Calculated properties

crystal	theory	average distance from Rh to its 6 nearest neighbors [Å]
CoSb2-type RhP$_{2}$	hybrid DFT (HSE06)	2.349